α-cristobalite SiO2(101) slab with single (Q3) silanols at a coverage of 4.9 nm⁻², Al atom (bonded to 2 C and Cl, and to O of the surface) of intact adsorbed AlEt2Cl, θ = 0.61 nm⁻² by HSE06 ΔSCF on r2SCAN+rVV10 geometries (remark: not checked against measurements) -> core-level Al 2p3/2 binding-energy shift (relative to Al bonded to 2 C and Cl in gaseous AlEt2Cl) -1.15 eV
AlN(10-10) (clean surface), surface Al atom (bonded to 3 N, and to O of the adsorbate; level with the adsorbate-free surface's top heavy atom; Al-N 1.87 to 1.90 Å, Al-adsorbate O 1.88 Å; one of 3 alike) beside intact adsorbed W(CO)6, θ = 1.08 nm⁻² by PBEsol ΔSCF on r2SCAN+rVV10 geometries (remark: its lab check passed, but had no case like this; at best metastable, as a reacted form is lower; a bond of the surface opens) -> Al 2p3/2 binding energy shift relative to the substrate peak 1.26 eV
hydroxylated anatase TiO2(001) slab with 4.7 terminally bound OH per nm² of surface, Al atom (bonded to 3 C, and to O of the surface) of intact adsorbed AlMe3, θ = 0.78 nm⁻² by HSE06 ΔSCF on r2SCAN+rVV10 geometries (remark: not checked against measurements; the real surface's full reconstruction is left out; at best metastable, as a reacted form is lower) -> ΔBE(Al 2p3/2) vs. Al bonded to 3 C in AlMe3(g) -1.98 eV
GaN(10-10) (clean surface), Al atom (bonded to 2 C, and to N of the surface) of intact adsorbed AlMe3, θ = 1.01 nm⁻² by HSE06 ΔSCF on r2SCAN+rVV10 geometries (remark: not checked against measurements; partly dissociated, with a bond stretched by over 18%; at best metastable, as a reacted form is lower) -> ΔBE(Al 2p3/2) vs. Al bonded to 3 C in AlMe3(g) -0.81 eV
bare amorphous Al2O3, surface Al atom (bonded to 3 O, and to Br of the adsorbate; 0.1 Å below the adsorbate-free surface's top heavy atom) beside reacted HBr (split into Br (on Al) and H (on O)), coverage 0.90 per nm² by PBEsol ΔSCF on r2SCAN+rVV10 geometries (remark: its lab check passed, but had no case like this; one small patch, and a learned potential made the glass; other products may be lower) -> Al 2p3/2 binding energy shift relative to the substrate peak -0.06 eV
SH/H-terminated Ge(100)-(2×1) (one of each per dimer, all SH on the same side of the dimer row), Al atom (in C2H6Al; bonded to 2 C, and to 2 S of the surface) of the adsorbed product of the step S-H* + AlMe3 → S-AlMe2* + CH4, θ = 0.78 nm⁻² by HSE06 ΔSCF on r2SCAN+rVV10 geometries (remark: not checked against measurements; the product may have lower forms) -> ΔBE(Al 2p3/2) vs. Al bonded to 3 C in AlMe3(g) -1.54 eV
Si(100)-(2×1), with one Cl on each dimer atom, Al atom (bonded to H and 2 C, and to Cl of the surface) of intact adsorbed AlHMe2, coverage 0.85 per nm² by HSE06 ΔSCF on r2SCAN+rVV10 geometries (remark: not checked against measurements; at best metastable, as a reacted form is lower) -> core-level Al 2p3/2 binding-energy shift (relative to Al bonded to H and 2 C in gaseous AlHMe2) -1.75 eV
Ru(0001) with one fcc-bound H atom per top-layer Ru atom, Al atom (bonded to 3 H and N, and to 3 Ru of the surface) of intact adsorbed AlH3(NMe3), θ = 0.99 nm⁻² by RPBE ΔSCF on r2SCAN+rVV10 geometries (remark: not checked against measurements) -> core-level Al 2p3/2 binding-energy shift (relative to Al bonded to 3 H and N in gaseous AlH3(NMe3), after adding the adsorbate-free surface's work function) -0.46 eV